With r²SCAN+rVV10, we obtain for the band of the bend of CH bonded to two C (mixed with the skeletal bend at C bonded to two C and Si; the 7th highest in wavenumber of 8 such; one mode per cell) at the reacting site after the step O-H* + SiPh(OMe)3 → O-SiPh(OMe)2* + MeOH on (101)-oriented alpha-cristobalite SiO₂ with 4.9 Q3 Si-OH surface sites per nm² (1.6 nm² supercell) (remark: such values missed their lab check in r2SCAN+rVV10; the product may have lower forms) a harmonic wavenumber of 758 cm^-1.
Calculations on the band of the rock of CH3 bonded to C (mixed with the twist of CH2 bonded to C and Zn; the lower in wavenumber of 2 such; 2 modes per cell) at the reacting site after the step O-H* + ZnEt2 → O-ZnEt* + C2H6 on hydroxylated monoclinic HfO₂(1̄11) slab carrying 2.3 bridging and 2.3 terminal OH groups per square nanometer (1.3 nm² supercell) with rev-vdW-DF2 (remark: such values missed their lab check in r2SCAN+rVV10; the product may have lower forms) yield an intensity-weighted average harmonic wavenumber of 917 cm^-1.